[Cu(H₂NSO₃)(H₂O)₅]+ in water, octahedral, doublet, ligand bound by 1 amide N; ligand, in any protonation state: sulfamate | B3LYP-D4/C-PCM with no outer waters | bond length from Cu to the ligand's amide N: 2.058 Å | shortest Cu–O(aqua) bond length: 2.033 angstrom | maximum Cu–O(water) bond length: 2.327 angstrom